* HfS<sub>2</sub> (P-3m1) with 4.17% of the Hf sites occupied by Nb (6.2×10²⁰ cm⁻³), bulk layered crystal, periodic array of neutral dopants, at the undoped r2SCAN+rVV10 lattice, site symmetry 2/m, no spin-orbit coupling: LAK on r2SCAN+rVV10 geometries (remark: not checked against measurements; another form is close in energy, and other methods may prefer it) energy shift of the top of the valence band on doping, with the cores of the host atoms lined up -0.005 eV, Bloch spectral weight of the VB edge 100 %, proportion of the VBM wavefunction residing on Nb 0.0 %, valence band edge spin splitting (minority minus majority) 0.001 eV, shift of the conduction band minimum on doping, referenced to the host atomic cores -0.118 eV, retained spectral weight at the conduction band minimum (CBM) 50 %
* Br_S-doped wurtzite CdS (P63mc, 2.78% of S sites, 5.5×10²⁰ cm⁻³), neutral dopants in a periodic supercell, lattice constants fixed at the undoped r2SCAN+rVV10 values, without SOC: LAK on r2SCAN geometries (remark: not checked against measurements) energy shift of the top of the valence band on doping, with the cores of the host atoms lined up -0.027 eV, Bloch spectral weight of the VB edge 95 %, proportion of the VBM wavefunction residing on Br 0.3 %, shift of the conduction band minimum on doping, referenced to the host atomic cores -0.041 eV, retained spectral weight at the conduction band minimum (CBM) 99 %, projection of the CBM state onto Br 0.8 %
* F-43m AlSb containing 2.7×10²⁰ cm⁻³ of Si_Al defects (1.56% of Al sites), neutral dopants in a periodic supercell, lattice constants fixed at the undoped r2SCAN+rVV10 values, without SOC: LAK on r2SCAN geometries (remark: not checked against measurements) energy shift of the top of the valence band on doping, with the cores of the host atoms lined up -0.013 eV, Bloch spectral weight of the VB edge 99 %, proportion of the VBM wavefunction residing on Si 0.2 %
* α-Ga<sub>2</sub>O<sub>3</sub>:Sn (R-3c) with Sn_Ga on 3.12% of Ga sites, 1.3×10²¹ cm⁻³, regularly spaced neutral dopants, constrained to the pristine r2SCAN cell, no SO coupling: r2SCAN (remark: not checked against measurements) energy shift of the top of the valence band on doping, with the cores of the host atoms lined up -0.054 eV, Bloch spectral weight of the VB edge 98 %, proportion of the VBM wavefunction residing on Sn 0.1 %, shift of the conduction band minimum on doping, referenced to the host atomic cores -0.122 eV, retained spectral weight at the conduction band minimum (CBM) 99 %, projection of the CBM state onto Sn 3.9 %
* bulk InAs (F-43m) in which Ca substitutes for 6.25% of the In (N_Ca = 1.1×10²¹ cm⁻³), neutral dopants in a periodic supercell, lattice constants fixed at the undoped r2SCAN+rVV10 values, without SOC: HSE06 on r2SCAN geometries (remark: not checked against measurements) energy shift of the top of the valence band on doping, with the cores of the host atoms lined up 0.020 eV, Bloch spectral weight of the VB edge 96 %, proportion of the VBM wavefunction residing on Ca 2.5 %, shift of the conduction band minimum on doping, referenced to the host atomic cores 0.253 eV, retained spectral weight at the conduction band minimum (CBM) 87 %, projection of the CBM state onto Ca 0.4 %